DFT results

1. (001)-oriented thallium monochloride surface (space group Fm3̄m), d_slab = 15.8 Å: DFT-r2SCAN calculated band gap 2.87 eV [experiment: bulk TlCl (cubic, Pm-3m): band gap = 3.2 eV]